First-principles data

Within r2SCAN molecular dynamics, one impact of a neutral 50 eV Ar atom on α-quartz SiO2(0001) with 9.7 geminal silanols per nm² after substituting Cl for 6.3 OH per nm² (incidence along the normal, b = 1.97 Å to Cl at height 2.7 Å above the top and b = 1.32 Å to H at height 1.7 Å above the top, aimed 0.1 Å from the highest Si atom, slab at 0 K) (remark: the total energy wasn't well conserved; one trajectory, not a mean) is found to have a highest single-atom silicon recoil energy in the target of 8.26 eV, a highest single-atom oxygen recoil energy in the target of 6.20 eV, a highest single-atom chlorine recoil energy in the target of 22.07 eV and a highest single-atom hydrogen recoil energy in the target of 0.63 eV.

Within r2SCAN+rVV10, the etch step (*Ge)3Ge(CH3) + H2O(g) → (*Ge)2Ge(CH3)(OH) + *GeH (H2O breaking the Ge-Ge back bond) on Ge(111), with one H on each top Ge atom (1.25 nm² cell) (remark: not checked against measurements) is found to have an energy change on adsorption of the intact reactant (negative if bound) of -0.13 eV and a product energy minus the sum of the isolated reactant energies of 0.96 eV.

Within rev-vdW-DF2, atomic H adsorbed on Ru(0001) precovered with 2.5 (MeCp) per nm² (1.59 nm² cell) (remark: this method missed its lab check on clean surfaces; the clean surface's cell may differ in width) is found to have a change in adsorption energy relative to the clean surface (positive = weaker binding) of 0.02 eV.

Within HSE06-D3(BJ)//r2SCAN+rVV10, the reaction O-H* + TiF4 → O-TiF3* + HF (first ligand exchange) on monoclinic HfO2(-111) bearing 2.3 terminal OH and 2.3 bridging OH per nm² (hydroxylated) (1.31 nm² supercell) is found to have a position of the reacted slab's lowest empty electronic state relative to E_vac after release of any product gas of -3.06 eV.

Within r2SCAN+rVV10, a C atom (in a molecule with no bond to the surface; bonded to 2 H, N and C; one of 3 alike) of intact adsorbed NEt3 on adsorbate-free Cu(111) (areal coverage of 1.14 per square nanometer) is found to have a shortest C–H bond of 1.09 Å, a longest C–H bond length of 1.14 Å, a C–N bond length of 1.45 Å, an internuclear distance of the carbon-carbon bond of 1.51 Å and a z − z(top heavy atom of the adsorbate-free surface) of 3.2 Å.

An O atom (bonded to 2 In, 1 Ga and 1 Zn at 1.87 to 2.20 Å) in amorphous 2:1:3 indium-gallium-zinc oxide (sample 4, generated by quenching, no defect introduced) was studied in LAK on r2SCAN geometries (remark: such values missed their lab check; a learned potential made the glass), where its C_Q(¹⁷O) equals 2.56 MHz.

Within PBEsol, the band of the rock of SiH3 bonded to O (mixed with the skeletal bend at SiH3 bonded to O; 2 modes per cell) at the reacting site after the step O-H* + SiH3(NiPr2) → O-SiH3* + HNiPr2 on a-InGaZnO4 surface at a coverage of 6.9 OH/nm² (cell area 1.2 nm²) (remark: not checked against measurements; one small patch, and a learned potential made the glass; the product may have lower forms; rough, from few k-points) is found to have a per-cell infrared absorption intensity summed over x and y in the surface plane of 73 km/mol.

Within r2SCAN on r2SCAN+rVV10 geometries, a surface Ta atom (bonded to 10 Ta, and to C of the adsorbate; 0.1 Å above the adsorbate-free surface's top heavy atom; one of 3 alike) beside reacted InMe3 (split into CH3In (on Ta) and 2 × CH3 (on Ta)) on bare Ta(110) (coverage 0.81 per nm²) (remark: other products may be lower) is found to have a Bader charge on Ta in the ground state of 0.19 e, a q_Bader(Ta) with the core hole (hole charge included) of -0.53 e and a range (max − min) of Ta 4f7/2 shifts over like atoms in the initial-state approximation of 0.12 eV.

the reaction Rh(hfac)(CO)2* + O* → Rh(CO)2* + CF3C(O)2CHC(CF3)O* on Rh(100) (hfac: hexafluoroacetylacetonate) was studied in harmonic transition-state theory on RPBE//rev-vdW-DF2 (remark: only an estimate, as no saddle converged), where its log10 k_fwd (s⁻¹ per site, unit coverages) at 200 °C equals 3.4, its log10 k_fwd (s⁻¹ per site, unit coverages) at 300 °C equals 5.1, its log10 k_fwd (s⁻¹ per site, unit coverages) at 400 °C equals 6.3 and its 300 °C reverse rate constant per site at unit coverages, log10(k/s⁻¹) equals 10.1.

An O atom (bonded to 2 Ga and 1 Zn; 3.02 Å from the defect) at an O vacancy holding one H (charge -1; as H on metal; the missing O was bonded to 1 In, 1 Ga and 1 Zn; nearest metals Ga at 1.8 Å, Zn at 2.1 Å, In at 2.6 Å, Zn at 3.0 Å and Ga at 3.2 Å) in amorphous 1:2:1 indium-gallium-zinc oxide was studied in r²SCAN (remark: not checked against measurements; a learned potential made the glass; it may ionize in a larger cell; metals trap two of the electrons, and in HSE06 such forms are almost never as stable as charge +1; without the cell's charged background, about 0.2 eV higher per unit of positive charge; with the core hole its sign may differ), where its initial-state O 1s core-level binding energy shift relative to the O average in the defect-free film equals -0.10 eV and its initial-state oxygen 1s core-electron binding energy minus that of the same atom without the defect equals 0.01 eV.

Within HSE06, an O vacancy close to the SiO2/Al0.25Ga0.75N interface for the two polar orientations of Al0.25Ga0.75N (within amorphous SiO2, 2.6 Å from interface 1 (Al0.25Ga0.75N (0001), metal face, against SiO2), 2 Si neighbours at the site) (remark: one site in one model; a metastable level; this method missed its lab check) is found to have a defect transition level above the valence band of Al0.25Ga0.75N for charge +1 → 0, without lattice relaxation after the transition of 2.80 eV, a reorganization energy in the final charge state, q = +1 → 0 of 1.93 eV, a defect transition level above the valence band of Al0.25Ga0.75N for charge 0 → +1, without lattice relaxation after the transition of -0.27 eV, a reorganization energy in the final charge state, q = 0 → +1 of 1.15 eV and a ΔQ = (Σ mi ΔR_i²)^½ between charge states +1 and 0 of 3.3 amu^½ Å.

Vacancy-mediated Bi diffusion in MoP (P-6m2, no. 187) (substitutional on the Mo site, paired with V_Mo) was studied in optB86b-vdW on r2SCAN geometries (remark: not checked against measurements; a structure wasn't relaxed in its final electronic state; a saddle isn't fully relaxed; an upper bound; activation energies built on it missed their lab check), where its activation energy for migration within the (001) plane equals 3.97 eV and its energy of the highest solute–vacancy exchange transition state above the lowest-energy solute–vacancy pair equals 1.36 eV.